formula	space group	system	theory	remark	result
H/GaN(000-1)	-	reaction AlCl3(g) + H* → AlCl2* + HCl(g) (exchange with a surface group; the molecule's Cl atom bonds to the surface group's H atom, and the rest of the molecule stays on the surface) at a surface N atom, fractional H surface coverage 0.75, slab supercell with 1.05 nm² surface area per side	ωB97M-V//r²SCAN+rVV10	not checked against measurements	E_ads before reaction (negative = bound) -3.63 eV; E(separated products) − E(separated reactants) -0.55 eV
Al7BN8	No. 8	Pd(Al), chemically ordered alloy, 4b site, 4 N neighbors, mean bond length 1.90 Å	r²SCAN with HSE06 band edges	-	highest stable defect charge state 3 e; lowest stable defect charge state -3 e
Zr at the Σ19 (331)[1-10] symmetric tilt grain boundary in fcc Cu	-	substituting for Cu 1.8 Å from the boundary plane, one solute atom per 1.11 nm²	r2SCAN	this method missed its lab check	segregation energy from substitutional solution in bulk copper (negative when the solute is bound) -0.37 eV
near-interfacial V_O defect with one S atom added, a-Al2O3 on a-In3GaZn2O8	-	distance from interface 1 into the amorphous In3GaZn2O8: 0.4 Å	HISS	one site in one model; a lower structure may be missing; the passivant doesn't stay bonded at the defect; includes a wider rearrangement of the stack; an unsure charge correction; its depth differs with its charge; not checked against measurements	binding energy of S relative to a free S atom (positive if bound), Fermi level at the VBM of amorphous In3GaZn2O8 12.06 eV; detachment energy of sulfur as a free atom when the Fermi level lies at midgap of amorphous In3GaZn2O8 5.69 eV
wurtzite ZnO	P63mc	As on Zn's site, net spin 1 μB at charge +2 and 0 μB at charge +1	r2SCAN	one charge is never the lowest (negative U)	mass-weighted displacement ΔQ between charge states +2 and +1 6.65 amu^½ Å; largest single-atom relaxation between charge states +2 and +1 1.09 Å
α-cristobalite SiO2(101), 4.9 Si-H nm⁻²	-	O atom (in HO2; bonded to H and O) of reacted O2 (turned into HO2 (with H from the slab, on Si)), 0.61 nm⁻² coverage	PBEsol ΔSCF on r²SCAN+rVV10 geometries	not checked against measurements; other products may be lower; less sure, as electrons probably drifted into a level that the hole pulls down	XPS chemical shift of O 1s vs. O bonded to 2 H in H2O(g) -0.19 eV
the gas-phase dissociation GeF(hmds) → GeF + hmds	-	hmds: bis(trimethylsilyl)amido	ωB97M-V//ωB97X-D3(BJ)	not checked against measurements	0 K bond dissociation energy 4.04 eV
bare β-Si3N4 (0001) surface	-	C atom (bonded to 2 H, C and Al, and to Si of the surface) of intact adsorbed AlEt3, 0.67 nm⁻² coverage	PBEsol ΔSCF on r²SCAN+rVV10 geometries	its lab check passed, but had no case like this; the surface is metastable, as it has a lower form; at best metastable, as a reacted form is lower	C 1s core ionization energy (relative to the vacuum level of the surface with no adsorbate, calibrated using one experimental peak) 290.55 eV
MoSi2	No. 139	brittle cleavage along a (001) sheet of O solutes occupying Si lattice sites, C11b structure, 2.44 O per nm² or 1 per 4 primitive cells of the plane, charge-neutral cell, cleaved between atomic planes 1.33 Å apart, Si-terminated on both sides	r2SCAN	not checked against measurements	change in rigid work of separation per O atom relative to the pure crystal -2.21 eV; maximum traction under rigid separation 29.9 GPa; change in peak cohesive stress (σ_max − σ_max,pure)/σ_max,pure -15.4 %
ZnS	F-43m	Cu on Zn's site at the Zn core of the 30° Shockley partial, Burgers vector 1/6⟨112⟩, line along ⟨110⟩, glide plane (111), core structure: glide set, unreconstructed, one defect per 15.2 Å of line	dielectric-dependent r²SCAN hybrid on r²SCAN geometries	the same calculation in r2SCAN missed its lab check in Si; includes the potential of a charged line, which depends on the cell	binding energy to the dislocation in charge state -1 (positive = attractive) 1.15 eV
rhombohedral perovskite LaAlO3	-	As(i)	DD-RSH-CAM	a lower state may be missing; the guest may have taken a host atom's site; r2SCAN misplaces the host's 4f levels; an unsure finite-size correction; the host's gap may be too wide; this method missed its lab check	(5+/3+) level relative to the valence band maximum 2.65 eV; (5+/3+) level's depth below the conduction band minimum 3.77 eV
amorphous Ga2O3	-	O atom (bonded to 3 Ga at 1.82 to 2.15 Å), defect-free, quenched sample 7	r²SCAN with semicore states	such values missed their lab check; a learned potential made the glass	oxygen-17 quadrupolar coupling C_Q 5.87 MHz